DFT results

compound; symmetry; method; remark; result
Sc(NH3)Br3; P-1; r²SCAN+rVV10; -; "pressure coefficient of the band gap dE_g/dP -173 meV/GPa; computed band gap volume deformation potential 2.36 eV; computed derivative of the smallest direct gap with respect to ln V 2.23 eV; bulk modulus 13.7 GPa"
C28H12F4N4O2S2; P-1; r²SCAN+rVV10; -; "pressure coefficient of the band gap dE_g/dP 10.7 meV/GPa; computed band gap volume deformation potential -0.15 eV; computed derivative of the smallest direct gap with respect to ln V -0.24 eV; bulk modulus 13.5 GPa"
Ba3Bi2; I-42d; r²SCAN+rVV10; -; "pressure coefficient of the band gap dE_g/dP -69.2 meV/GPa; computed band gap volume deformation potential 1.64 eV; bulk modulus 23.7 GPa"
KMnF4; P2_1/c; r²SCAN+U; -; "pressure coefficient of the band gap dE_g/dP -81.1 meV/GPa; computed band gap volume deformation potential 3.38 eV; computed derivative of the smallest direct gap with respect to ln V 3.28 eV; logarithmic volume derivative of the magnetic moment 0.04; bulk modulus 41.7 GPa"
KSmP2S6; P2_1; r2SCAN; 4f levels left out; "pressure coefficient of the band gap dE_g/dP -77.3 meV/GPa; computed band gap volume deformation potential 1.53 eV; computed derivative of the smallest direct gap with respect to ln V 0.68 eV; bulk modulus 19.8 GPa"
CsRbGa2As2O7; Imm2; r2SCAN; -; "pressure coefficient of the band gap dE_g/dP 8.8 meV/GPa; computed band gap volume deformation potential -0.42 eV; computed derivative of the smallest direct gap with respect to ln V -0.43 eV; bulk modulus 47.7 GPa"
trigonal Cs3Sb2Cl9; P-3m1; r²SCAN+rVV10; -; "pressure coefficient of the band gap dE_g/dP -98.2 meV/GPa; computed band gap volume deformation potential 1.54 eV; computed derivative of the smallest direct gap with respect to ln V 2.08 eV; bulk modulus 15.7 GPa"
Mg3Mn2O8; Cmce; r²SCAN+U; -; "pressure coefficient of the band gap dE_g/dP 14.4 meV/GPa; computed band gap volume deformation potential -1.75 eV; computed derivative of the smallest direct gap with respect to ln V -1.71 eV; logarithmic volume derivative of the magnetic moment 0.16; bulk modulus 121 GPa"
MnH2C6O4S; C2/c; r²SCAN+rVV10; -; "pressure coefficient of the band gap dE_g/dP -117 meV/GPa; computed band gap volume deformation potential 2.53 eV; computed derivative of the smallest direct gap with respect to ln V 2.54 eV; logarithmic volume derivative of the magnetic moment 0.01; bulk modulus 21.6 GPa"
KGaH4; Pnma; r2SCAN; -; "pressure coefficient of the band gap dE_g/dP 17.1 meV/GPa; computed band gap volume deformation potential -0.23 eV; computed derivative of the smallest direct gap with respect to ln V -1.09 eV; bulk modulus 13.4 GPa"
C14H14CdCl2N2O4; P-1; r²SCAN+rVV10; -; "pressure coefficient of the band gap dE_g/dP -139 meV/GPa; computed band gap volume deformation potential 1.94 eV; computed derivative of the smallest direct gap with respect to ln V 1.52 eV; bulk modulus 13.9 GPa"
Sr2La6Cu3IrO16; C2/m; r2SCAN; -; "pressure coefficient of the band gap dE_g/dP -4.1 meV/GPa; computed band gap volume deformation potential 0.57 eV; computed derivative of the smallest direct gap with respect to ln V 0.34 eV; logarithmic volume derivative of the magnetic moment 0.38; bulk modulus 136 GPa"
Sr3Ta2O8; C2/c; r2SCAN; -; "pressure coefficient of the band gap dE_g/dP -3.4 meV/GPa; computed band gap volume deformation potential 0.31 eV; computed derivative of the smallest direct gap with respect to ln V 0.39 eV; bulk modulus 91.7 GPa"
MnCN2; R-3m; r2SCAN; -; "pressure coefficient of the band gap dE_g/dP -46.3 meV/GPa; computed band gap volume deformation potential 4.32 eV; logarithmic volume derivative of the magnetic moment 0.13; bulk modulus 93.2 GPa"
Y2Cr2O7; I4_1/a; r²SCAN+U; -; "pressure coefficient of the band gap dE_g/dP -5.1 meV/GPa; computed band gap volume deformation potential 1.07 eV; computed derivative of the smallest direct gap with respect to ln V 0.37 eV; logarithmic volume derivative of the magnetic moment 0.60; bulk modulus 209 GPa"
C4H6NiO6; P2_1/c; r²SCAN+U+rVV10; -; "pressure coefficient of the band gap dE_g/dP -55.6 meV/GPa; computed band gap volume deformation potential 0.66 eV; computed derivative of the smallest direct gap with respect to ln V 0.43 eV; logarithmic volume derivative of the magnetic moment 0.02; bulk modulus 11.9 GPa"
AgIn3Se5; P1; r²SCAN+rVV10; -; "pressure coefficient of the band gap dE_g/dP 2.7 meV/GPa; computed band gap volume deformation potential -0.10 eV; computed derivative of the smallest direct gap with respect to ln V -0.10 eV; bulk modulus 35.1 GPa"
C13H7Cl3O2; P-1; r²SCAN+rVV10; -; "pressure coefficient of the band gap dE_g/dP -166 meV/GPa; computed band gap volume deformation potential 1.52 eV; computed derivative of the smallest direct gap with respect to ln V 1.49 eV; bulk modulus 9.2 GPa"
Sc2(SO3)3; P6_3/m; r2SCAN; -; "pressure coefficient of the band gap dE_g/dP 63.6 meV/GPa; computed band gap volume deformation potential -0.91 eV; computed derivative of the smallest direct gap with respect to ln V -1.28 eV; bulk modulus 14.3 GPa"
Ba3SnTa2O9; P-3m1; r2SCAN; -; "pressure coefficient of the band gap dE_g/dP -107 meV/GPa; computed band gap volume deformation potential 12.1 eV; computed derivative of the smallest direct gap with respect to ln V 12.1 eV; bulk modulus 113 GPa"
WFeGe; F-43m; r2SCAN; -; "pressure coefficient of the band gap dE_g/dP -1.4 meV/GPa; computed band gap volume deformation potential 0.33 eV; computed derivative of the smallest direct gap with respect to ln V -1.56 eV; bulk modulus 235 GPa"
La6IrO12; R-3; r2SCAN; -; "pressure coefficient of the band gap dE_g/dP -1.6 meV/GPa; computed band gap volume deformation potential 0.20 eV; computed derivative of the smallest direct gap with respect to ln V 0.21 eV; logarithmic volume derivative of the magnetic moment 0.08; bulk modulus 130 GPa"
AgZnF4; P2_1/c; r2SCAN; -; "pressure coefficient of the band gap dE_g/dP -6.8 meV/GPa; computed band gap volume deformation potential 0.55 eV; computed derivative of the smallest direct gap with respect to ln V 0.36 eV; logarithmic volume derivative of the magnetic moment 0.31; bulk modulus 81.7 GPa"
C12H8AgF6N6P; P-1; r²SCAN+rVV10; -; "pressure coefficient of the band gap dE_g/dP -131 meV/GPa; computed band gap volume deformation potential 2.01 eV; computed derivative of the smallest direct gap with respect to ln V 1.75 eV; bulk modulus 15.4 GPa"
Y2ScN3; P-3m1; r2SCAN; -; "pressure coefficient of the band gap dE_g/dP -10.0 meV/GPa; computed band gap volume deformation potential 1.80 eV; computed derivative of the smallest direct gap with respect to ln V 2.34 eV; bulk modulus 181 GPa"
PdO2; R-3m; r²SCAN+rVV10; -; "pressure coefficient of the band gap dE_g/dP -69.1 meV/GPa; computed band gap volume deformation potential 2.14 eV; computed derivative of the smallest direct gap with respect to ln V 2.12 eV; bulk modulus 31.0 GPa"
K2Co(SO4)2·6H2O; P2_1/c; r²SCAN+U; -; "pressure coefficient of the band gap dE_g/dP -19.6 meV/GPa; computed band gap volume deformation potential 0.55 eV; computed derivative of the smallest direct gap with respect to ln V 0.53 eV; logarithmic volume derivative of the magnetic moment -0.01; bulk modulus 27.8 GPa"
SrMgZn2F8; Cmmm; r2SCAN; -; "pressure coefficient of the band gap dE_g/dP 23.2 meV/GPa; computed band gap volume deformation potential -2.17 eV; computed derivative of the smallest direct gap with respect to ln V -3.71 eV; bulk modulus 93.3 GPa"
Sr3CaSe4; Cmmm; r²SCAN+rVV10; -; "pressure coefficient of the band gap dE_g/dP -45.5 meV/GPa; computed band gap volume deformation potential 2.20 eV; computed derivative of the smallest direct gap with respect to ln V 2.19 eV; bulk modulus 48.3 GPa"
Zn2Ni3O8; P6_3mc; r²SCAN+U; -; "pressure coefficient of the band gap dE_g/dP -2.5 meV/GPa; computed band gap volume deformation potential 0.43 eV; computed derivative of the smallest direct gap with respect to ln V -0.22 eV; bulk modulus 172 GPa"
Mn3Nb(PO4)4; P1; r²SCAN+U; -; "pressure coefficient of the band gap dE_g/dP 9.6 meV/GPa; computed band gap volume deformation potential -0.42 eV; computed derivative of the smallest direct gap with respect to ln V -0.37 eV; logarithmic volume derivative of the magnetic moment 0.04; bulk modulus 44.0 GPa"
TlGaCl4; Pnma; r²SCAN+rVV10; -; "pressure coefficient of the band gap dE_g/dP -67.9 meV/GPa; computed band gap volume deformation potential 1.14 eV; computed derivative of the smallest direct gap with respect to ln V 1.06 eV; bulk modulus 16.8 GPa"